Calculated properties

r2SCAN+U predicts that monoclinic Mo9O26 (P2/c, No. 13) has a mean Bader charge on molybdenum atoms of 2.86 e and a mean Bader charge on oxygen atoms of -0.99 e.
r²SCAN gives NaTl(SeO4)2 (C2/m) a mean Bader charge on sodium atoms of 0.91 e, a mean Bader charge on thallium atoms of 1.81 e, a mean Bader charge on selenium atoms of 2.97 e and a mean Bader charge on oxygen atoms of -1.08 e.
r2SCAN+U predicts that Ba2MnO3 (C2/c) has a mean Bader charge on barium atoms of 1.49 e, a mean Bader charge on manganese atoms of 1.34 e and a mean Bader charge on oxygen atoms of -1.44 e.
r²SCAN predicts that SnSrSi3O9 (P-6c2, No. 188) has a mean Bader charge on strontium atoms of 1.73 e, a mean Bader charge on tin atoms of 2.70 e, a mean Bader charge on silicon atoms of 3.33 e and a mean Bader charge on oxygen atoms of -1.60 e.
r²SCAN predicts that GaBa2Si (Amm2, No. 38) has a mean Bader charge on barium atoms of 1.12 e, a mean Bader charge on gallium atoms of -0.87 e and a mean Bader charge on silicon atoms of -1.37 e.
r²SCAN gives PtPd5La6 (Immm, No. 71) a mean Bader charge on lanthanum atoms of 1.41 e, a mean Bader charge on palladium atoms of -1.35 e and a mean Bader charge on platinum atoms of -1.73 e.
r²SCAN predicts that La2Pt4Ga5 (Fmmm) has a mean Bader charge on lanthanum atoms of 1.63 e, a mean Bader charge on platinum atoms of -1.19 e and a mean Bader charge on gallium atoms of 0.30 e.
r²SCAN gives Ga3Ru2Sr (Cmcm, No. 63) a mean Bader charge on strontium atoms of 1.37 e, a mean Bader charge on ruthenium atoms of -0.75 e and a mean Bader charge on gallium atoms of 0.04 e.
r²SCAN predicts that InAuMg2Ba (I4mm, No. 107) has a mean Bader charge on barium atoms of 1.24 e, a mean Bader charge on magnesium atoms of 1.34 e, a mean Bader charge on gold atoms of -2.23 e and a mean Bader charge on indium atoms of -1.68 e.
r²SCAN gives PdRu2Sc8 (Imm2, No. 44) a mean Bader charge on scandium atoms of 1.28 e, a mean Bader charge on ruthenium atoms of -3.55 e and a mean Bader charge on palladium atoms of -3.11 e.
r2SCAN+rVV10 predicts that Ca4SiI4 (C2/m, No. 12) has a mean Bader charge on calcium atoms of 1.43 e, a mean Bader charge on silicon atoms of -2.42 e and a mean Bader charge on iodine atoms of -0.83 e.
r2SCAN+rVV10 predicts that Sn2Cs2Se3 (P-1, No. 2) has a mean Bader charge on cesium atoms of 0.79 e, a mean Bader charge on tin atoms of 0.77 e and a mean Bader charge on selenium atoms of -1.04 e.